PET-OMat-S (machine-learned potential) gives BaRhCoSb2 in I-4m2 an E_form of -0.50 eV/atom. OFR2 gives Hf2Ta3NbN6 in P-6m2, No. 187 (remark: doubtful: it includes the strain energy of another functional's geometry) an E_form of -1.51 eV/atom. DFT (r2SCAN) gives PB3O6 in C2, No. 5 an E_form of -2.30 eV/atom. DFT (r2SCAN) gives CaZrBi2 in R-3m, No. 166 an E_form of -0.73 eV/atom. r²SCAN+D3(BJ)-ATM predicts that Sr2InNbO6 in Fm-3m has an E_form of -2.90 eV/atom. RPA@r²SCAN gives Si5Ge in P3m1, No. 156 an E_form of 0.00 eV/atom. AM05 gives Sr2CdO3 in Immm, No. 71 (remark: doubtful: it includes the strain energy of another functional's geometry) an E_form of -2.12 eV/atom. PET-MAD-S 1.6 (machine-learned potential) predicts that CaPdAlGe in R3m, No. 160 has an E_form of -0.68 eV/atom. optB86b-vdW gives Al4BAs5 in R3m, No. 160 (remark: doubtful: it includes the strain energy of another functional's geometry) an E_form of -0.26 eV/atom. DFT (PBEsol) predicts that Ba3GeS3O2 in Cmm2 has an E_form of -1.95 eV/atom. rev-vdW-DF2 predicts that Sb2Se3 in P-3m1, No. 164 has an E_form of -0.24 eV/atom. As measured, Sb2Se3 (Pnma) has a formation enthalpy of -128.7 kJ/mol, or -0.2668 eV/atom (298.15 K, weighted average of two determinations, calorimetry). rVV10 gives NbZrSnSe6 in R3, No. 146 an E_form of -0.76 eV/atom. hybrid DFT (HSE06) gives Ag3VTe4 in P-43m, No. 215 (remark: doubtful: it includes the strain energy of another functional's geometry) an E_form of -0.26 eV/atom. WC predicts that Rb2LiRhBr6 in P-3m1, No. 164 has an E_form of -1.34 eV/atom. r²SCAN+rVV10 gives D03 Fe3Ga in Fm-3m (remark: doubtful: it includes the strain energy of another functional's geometry) an E_form of -0.08 eV/atom. DFT (PBEsol) predicts that WMoIrAl in F-43m, No. 216 has an E_form of -0.25 eV/atom. MACE-MPA-0 (machine-learned potential) gives NiAgCu2 in I-4m2, No. 119 an E_form of 0.14 eV/atom. DFT (PBEsol) gives Li2PbSe2 in P-3m1 an E_form of -0.95 eV/atom. r²SCAN+rVV10 predicts that HfTi2WN4 in Pmm2, No. 25 (remark: doubtful: it includes the strain energy of another functional's geometry) has an E_form of -1.56 eV/atom. revTPSS gives Y2HfC3 in I4/mmm, No. 139 an E_form of -0.42 eV/atom. DFT (PBEsol) gives Sr2Rh in Fm-3m, No. 225 an E_form of -0.06 eV/atom. SevenNet-l3i5 (machine-learned potential) predicts that Ti6Zn2AlIn3 in I4mm, No. 107 has an E_form of -0.23 eV/atom. DFT (r2SCAN) predicts that Na2LiP in P6_3/mmc, No. 194 has an E_form of -0.59 eV/atom. r²SCAN+D4 gives ZnIn2Te4 in R3m, No. 160 an E_form of -0.40 eV/atom.